DFT results

[DFT-r2SCAN] InZnCu6 (Pmm2, #25): electrons per atom (filled shells, Cu 3d) = 9.8, band centre from the Fermi level (filled shells, Cu 3d) = -3.24 eV, electrons per atom (filled shells, Zn 3d) = 10, band centre from the Fermi level (filled shells, Zn 3d) = -7.61 eV, electrons per atom (filled shells, In 5s) = 1.3, band centre from the Fermi level (filled shells, In 5s) = -6.70 eV
[r²SCAN+rVV10] AgBaTe2Se4 (I-42m, #121): electrons per atom (filled shells, Ag 4d) = 9.8, band centre from the Fermi level (filled shells, Ag 4d) = -3.55 eV, electrons per atom (filled shells, Ba 5p) = 6.0, band centre from the Fermi level (filled shells, Ba 5p) = -12.96 eV, electrons per atom (filled shells, Te 5s) = 1.9, band centre from the Fermi level (filled shells, Te 5s) = -11.30 eV
[DFT-r2SCAN] AuAg2Mn (I4/mmm, #139): electrons per atom (filled shells, Mn 3d) = 5.4, band centre from the Fermi level (filled shells, Mn 3d) = -3.67 eV, electrons per atom (filled shells, Ag 4d) = 9.8, band centre from the Fermi level (filled shells, Ag 4d) = -5.01 eV, electrons per atom (filled shells, Au 5d) = 9.7, band centre from the Fermi level (filled shells, Au 5d) = -4.80 eV
[DFT-r2SCAN] Al5AuIrLa (Imm2, #44): electrons per atom (filled shells, La 5d) = 2.1, band centre from the Fermi level (filled shells, La 5d) = -2.61 eV, electrons per atom (filled shells, La 4f) = 0.2, band centre from the Fermi level (filled shells, La 4f) = -1.59 eV, electrons per atom (filled shells, Ir 5d) = 8.2, band centre from the Fermi level (filled shells, Ir 5d) = -3.39 eV
[DFT-r2SCAN] ZnRhMnCr (F-43m, #216): electrons per atom (filled shells, Zn 3d) = 10, band centre from the Fermi level (filled shells, Zn 3d) = -7.25 eV
[DFT-r2SCAN] Ga2Ru4MgSc (P4/mmm, #123): electrons per atom (filled shells, Sc 3d) = 1.8, band centre from the Fermi level (filled shells, Sc 3d) = -2.07 eV, electrons per atom (filled shells, Ru 4d) = 7.5, band centre from the Fermi level (filled shells, Ru 4d) = -1.82 eV, electrons per atom (filled shells, Ga 4s) = 1.1, band centre from the Fermi level (filled shells, Ga 4s) = -7.00 eV
[DFT-r2SCAN] Zn11YGe (C2/m, #12): electrons per atom (filled shells, Y 4d) = 3.0, band centre from the Fermi level (filled shells, Y 4d) = -2.41 eV, electrons per atom (filled shells, Zn 3d) = 10, band centre from the Fermi level (filled shells, Zn 3d) = -7.98 eV, electrons per atom (filled shells, Ge 4s) = 1.7, band centre from the Fermi level (filled shells, Ge 4s) = -9.23 eV
[DFT-r2SCAN] ZnNi12Ge3 (P4/mmm, #123): electrons per atom (filled shells, Ge 4p) = 3.1, band centre from the Fermi level (filled shells, Ge 4p) = -4.96 eV